| compound | case | theory | remark | shift of the vacuum level from the unmodified surface (against the potential deep in the slab) [eV] |
|---|---|---|---|---|
| TiO2-terminated tetragonal SrTiO3(001), initially bare, with 0.8 O per nm² each replaced by 2 F | 1.21 nm² slab cell | rev-vdW-DF2//r2SCAN+rVV10 | - | 0.39 |
| 4H polytype SiC(11-20), adsorbed Br coverage 7.5 nm⁻² on the initially clean surface | 1.07 nm² slab cell | RPBE//r2SCAN+rVV10 | r2SCAN+rVV10 missed its lab check on level shifts | 0.40 |
| a rearranged form of fluorinated α-Al2O3(1-102), with terminal F and bridging F, after replacing 4.9 O per nm² by 2 F each | 1.22 nm² cell | r2SCAN+rVV10 | a rebuilt layer, which a real surface needn't reach | 0.95 |
| initially adsorbate-free Si(111)-(2×2) with adatoms and rest atoms, bearing 7.8 adsorbed HF per nm² | 1.53 nm² slab cell | rev-vdW-DF2//r2SCAN+rVV10 | a rebuilt layer, which a real surface needn't reach; r2SCAN+rVV10 missed its lab check on level shifts | 1.00 |